DD-PBE0 on HSE06 geometries predicts that Hf on Ga's site in zinc-blende GaP (F-43m) (charge 0, spin 1/2, about D2 symmetry, nucleus: P with 4 Ga at 2.35 to 2.36 Å, 5.99 Å from the atom with the most spin, mean of 4 alike) (remark: the isotropic part lacks core polarization) has an isotropic ³¹P hyperfine coupling a of 15.0 MHz and an axial ³¹P hyperfine coupling b (A∥ = a + 2b) of 1.65 MHz.